First-principles data

At the r2SCAN+rVV10 level, C10H20MgO12 (P-1, triclinic) shows an average QTAIM atomic volume of Mg of 4.6 Å^3, an average QTAIM atomic volume of H of 3.4 Å^3, an average QTAIM atomic volume of C of 8.4 Å^3 and an average QTAIM atomic volume of O of 16.5 Å^3.
At the r2SCAN level, CuCo2Zr5 (I4/mcm, tetragonal) shows an average QTAIM atomic volume of Zr of 16.6 Å^3, an average QTAIM atomic volume of Co of 20.5 Å^3 and an average QTAIM atomic volume of Cu of 22.5 Å^3.
At the r2SCAN level, Ba2ZnGa3Ge4 (P-4m2) shows an average QTAIM atomic volume of Ba of 25.9 Å^3, an average QTAIM atomic volume of Zn of 17.8 Å^3, an average QTAIM atomic volume of Ga of 19.2 Å^3 and an average QTAIM atomic volume of Ge of 24.7 Å^3.
According to r2SCAN, HfY2Na2S6 (C2/m, monoclinic) has an average QTAIM atomic volume of Na of 9.5 Å^3, an average QTAIM atomic volume of Y of 14.2 Å^3, an average QTAIM atomic volume of Hf of 12.3 Å^3 and an average QTAIM atomic volume of S of 33.2 Å^3.
At the r2SCAN level, La2Ca3Sb3O14 (C2/m, monoclinic) shows an average QTAIM atomic volume of Ca of 11.8 Å^3, an average QTAIM atomic volume of La of 18.2 Å^3, an average QTAIM atomic volume of Sb of 9.0 Å^3 and an average QTAIM atomic volume of O of 14.5 Å^3.
According to r2SCAN, LiTiCoH6 (F-43m) has an average QTAIM atomic volume of Li of 3.2 Å^3, an average QTAIM atomic volume of Ti of 10.3 Å^3, an average QTAIM atomic volume of Co of 10.6 Å^3 and an average QTAIM atomic volume of H of 6.0 Å^3.
At the r2SCAN level, YF3 (P-3c1, trigonal) shows an average QTAIM atomic volume of Y of 11.5 Å^3 and an average QTAIM atomic volume of F of 11.5 Å^3.
At the r2SCAN+U level, Ca3Mn2Si3O12 (I41/a) shows an average QTAIM atomic volume of Ca of 11.1 Å^3, an average QTAIM atomic volume of Mn of 7.8 Å^3, an average QTAIM atomic volume of Si of 2.9 Å^3 and an average QTAIM atomic volume of O of 13.5 Å^3.
At the r2SCAN+rVV10 level, K8AuI4Br3 (R-3m) shows an average QTAIM atomic volume of K of 22.4 Å^3, an average QTAIM atomic volume of Au of 53.0 Å^3, an average QTAIM atomic volume of I of 60.4 Å^3 and an average QTAIM atomic volume of Br of 49.6 Å^3.
According to r2SCAN, Zr3N2 (P-3m1, trigonal) has an average QTAIM atomic volume of Zr of 15.8 Å^3 and an average QTAIM atomic volume of N of 12.5 Å^3.
At the r2SCAN level, Ca2SiF8 (C2/m) shows an average QTAIM atomic volume of Ca of 11.4 Å^3, an average QTAIM atomic volume of Si of 2.3 Å^3 and an average QTAIM atomic volume of F of 13.7 Å^3.
According to r2SCAN, Be5Hf (P6/mmm, hexagonal) has an average QTAIM atomic volume of Hf of 14.4 Å^3 and an average QTAIM atomic volume of Be of 9.3 Å^3.
According to r2SCAN, Ce4B2N5 (C2/m, monoclinic) has an average QTAIM atomic volume of Ce of 17.9 Å^3, an average QTAIM atomic volume of B of 5.3 Å^3 and an average QTAIM atomic volume of N of 13.7 Å^3.
At the r2SCAN level, ScMg2Rh5P2 (P4/mbm) shows an average QTAIM atomic volume of Sc of 10.3 Å^3, an average QTAIM atomic volume of Mg of 5.7 Å^3, an average QTAIM atomic volume of Rh of 20.4 Å^3 and an average QTAIM atomic volume of P of 13.5 Å^3.
According to r2SCAN, Zn6Ir5Mg (Immm, orthorhombic) has an average QTAIM atomic volume of Mg of 5.2 Å^3, an average QTAIM atomic volume of Ir of 19.1 Å^3 and an average QTAIM atomic volume of Zn of 10.8 Å^3.
At the r2SCAN level, La3O2F5 (Pnma, orthorhombic) shows an average QTAIM atomic volume of La of 18.1 Å^3, an average QTAIM atomic volume of O of 14.0 Å^3 and an average QTAIM atomic volume of F of 14.4 Å^3.
According to r2SCAN+rVV10, Cd3TeS2 (Fdd2, orthorhombic) has an average QTAIM atomic volume of Cd of 21.7 Å^3, an average QTAIM atomic volume of Te of 42.1 Å^3 and an average QTAIM atomic volume of S of 29.9 Å^3.
According to r2SCAN+rVV10, GeVTe6 (C2/m, monoclinic) has an average QTAIM atomic volume of Ge of 18.6 Å^3, an average QTAIM atomic volume of V of 11.3 Å^3 and an average QTAIM atomic volume of Te of 34.2 Å^3.
According to r2SCAN, CuIr2Si (Fm-3m, cubic) has an average QTAIM atomic volume of Ir of 16.7 Å^3, an average QTAIM atomic volume of Cu of 8.9 Å^3 and an average QTAIM atomic volume of Si of 8.5 Å^3.
At the r2SCAN level, In3Ti4Zr (P4/mmm, tetragonal) shows an average QTAIM atomic volume of Zr of 19.4 Å^3, an average QTAIM atomic volume of Ti of 15.2 Å^3 and an average QTAIM atomic volume of In of 25.6 Å^3.
At the r2SCAN+rVV10 level, C16H16ClMnN2O3 (P2_1, monoclinic) shows an average QTAIM atomic volume of N of 12.4 Å^3, an average QTAIM atomic volume of H of 5.9 Å^3, an average QTAIM atomic volume of Mn of 8.4 Å^3, an average QTAIM atomic volume of C of 10.3 Å^3, an average QTAIM atomic volume of O of 14.9 Å^3 and an average QTAIM atomic volume of Cl of 35.3 Å^3.
At the r2SCAN level, Au2BaGeS4 (C222_1, orthorhombic) shows an average QTAIM atomic volume of Ba of 28.0 Å^3, an average QTAIM atomic volume of Au of 25.6 Å^3, an average QTAIM atomic volume of Ge of 13.0 Å^3 and an average QTAIM atomic volume of S of 26.8 Å^3.
According to r2SCAN, Zr5NiAs3 (P63/mcm) has an average QTAIM atomic volume of Zr of 15.1 Å^3, an average QTAIM atomic volume of Ni of 16.7 Å^3 and an average QTAIM atomic volume of As of 23.7 Å^3.
According to r2SCAN, Bi2O3 (R-3c, rhombohedral) has an average QTAIM atomic volume of Bi of 19.3 Å^3 and an average QTAIM atomic volume of O of 14.0 Å^3.